Simulation summary

zinc-blende GaAs [F-43m], Re on Ga's site; DFT-HSE06; highest stable charge: 1 e; lowest stable charge: 0.00 e
alpha-GeTe [#160], N_i; DFT-HSE06 (remark: a lower state may be missing; a further charge may be stable; this method missed its lab check); highest stable charge: 0.00 e
CuAu-I Ga0.5Al0.5As, Au_Ga, an ordered alloy; DFT-HSE06; highest stable charge: 1 e; lowest stable charge: -2 e
B-Ta2O5, vanadium substitutional on Ta; DFT-HSE06 (remark: the carriers may be the host's own; a charge may not be stable; this method missed its lab check); highest stable charge: 2 e
ordered In0.125Al0.875N [#8], Cr_In, an ordered alloy; DD-RSH-CAM (remark: this method missed its lab check); highest stable charge: 1 e; lowest stable charge: -1 e
In3AlAs4 [P-43m], F on As's site, an ordered alloy; DD-RSH-CAM; highest stable charge: 2 e; lowest stable charge: 0.00 e
MgAl2O4 spinel [Fd-3m], Ge on Al's site; DFT-HSE06 (remark: this method missed its lab check); highest stable charge: 1 e; lowest stable charge: -1 e
ordered Sc0.125Al0.875N [#8], Re_Sc, an ordered alloy; DFT-HSE06 (remark: the carriers may be the host's own; a charge may not be stable); highest stable charge: 4 e